Calculated properties

r2SCAN+rVV10 gives In at the Mo position in 2H-MoTe2 (space group P63/mmc) a Bader charge of the In atom in charge state +1 of 0.78 e and a Bader charge of the In atom in charge state -2 of 0.85 e. r2SCAN meta-GGA predicts that In at the Ge position in zinc-blende GeSi has a Bader charge of the In atom in charge state 0 of 0.27 e and a Bader charge of the In atom in charge state -1 of 0.25 e. r2SCAN+rVV10 gives a top In atom (originally bonded to 3 O and 3 F) on fluorinated bixbyite In2O3(111), with 3.4 F per nm² (1.78 nm² cell) an In Bader charge of 2.03 e and a minimum In-surface bond length of 2.11 angstrom. r2SCAN meta-GGA predicts that In at the Ti position in cubic SrTiO3 has a Bader charge of the In atom in charge state -1 of 2.00 e. r2SCAN+rVV10 gives In at the Hf position in 1T-HfS2 a Bader charge of the In atom in charge state -1 of 1.45 e. r2SCAN meta-GGA predicts that In at the Hf position in o-HfO2 (space group Pca21) has a Bader charge of the In atom in charge state +1 of 2.04 e and a Bader charge of the In atom in charge state -1 of 2.03 e. r2SCAN+rVV10 gives In on Sb's site in orthorhombic Sb2Se3 (space group Pnma) (on the 4c site with 5 Se neighbours at a mean 2.84 Å) a Bader charge of the In atom in charge state 0 of 1.17 e. r2SCAN meta-GGA gives In at the Ga position in beta-Ga2O3 (at the 4i position with 6 O nearest neighbours at 2.00 Å on average) a Bader charge of the In atom in charge state 0 of 2.00 e.